Computed values

ordered BeTe0.8S0.2 in C2, #5 | r2SCAN+rVV10 | shear modulus μ 47 GPa | modulus of elasticity in tension 114 GPa
LiAgIn2S4 in I-4, #82 | r2SCAN+rVV10 | shear modulus μ 16 GPa | modulus of elasticity in tension 42 GPa